| crystal | system | method | remark | result |
|---|---|---|---|---|
| sublimation 1/3 Ag3(C5ClF6N2)3(s) → AgC5ClF6N2(g) (C5ClF6N2 has SMILES FC(F)(F)c1n[n-]c(C(F)(F)F)c1Cl) | molecular crystal, space group Pbca, 8 formula units per primitive cell, an ordered model of a disordered crystal | r2SCAN-D4//rev-vdW-DF2 | the same calculation in rev-vdW-DF2 missed its lab check on differences between like compounds | static sublimation energy without vibrational contributions 265.1 kJ mol⁻¹; estimated sublimation enthalpy ΔH_sub at 298 K (static ΔE_sub − 2RT) 260.1 kJ mol⁻¹ |
| amorphous In-Ga-Zn oxide (In:Ga:Zn = 2:3:1) | Zn atom (bonded to 4 O; to 5 O without the defect; 2.14 Å from the defect) at an O vacancy (charge +2; the missing O was bonded to 2 Ga and 1 Zn; nearest metals Ga at 2.0 Å, Zn at 2.1 Å, Zn at 2.7 Å, Ga at 3.2 Å and Ga at 3.2 Å) | HSE06 on r2SCAN geometries | such values missed their lab check; a learned potential made the glass; includes a lasting rearrangement of the glass | nuclear quadrupole coupling constant C_Q of ⁶⁷Zn -12.3 MHz |
| a-In–Ga–Zn–O with cation ratio In:Ga:Zn = 4:2:3 | O atom (bonded to 1 In, 1 Ga and 2 Zn; 3.18 Å from the defect) at an O vacancy holding one H (charge -1; as H on metal; the missing O was bonded to 1 In, 1 Ga and 2 Zn; nearest metals Ga at 1.7 Å, Zn at 1.9 Å, Zn at 1.9 Å, In at 2.6 Å and Ga at 3.2 Å) | LAK on r2SCAN geometries | such values missed their lab check; a learned potential made the glass; metals trap two of the electrons, and in HSE06 such forms are almost never as stable as charge +1 | C_Q(¹⁷O) 3.11 MHz |
| amorphous indium zinc oxide with an atomic In:Zn ratio of 5:1 | O atom (bonded to 2 In and 1 Zn; 3.77 Å from the defect) at interstitial H (charge +1; as a hydroxyl; nearest metals Zn at 2.3 Å, In at 2.4 Å, In at 2.4 Å, In at 2.6 Å and In at 3.7 Å) | r2SCAN | such values missed their lab check; a learned potential made the glass; the sign means little, as η is near 1 | C_Q(¹⁷O) -3.91 MHz; quadrupolar asymmetry 0.90 |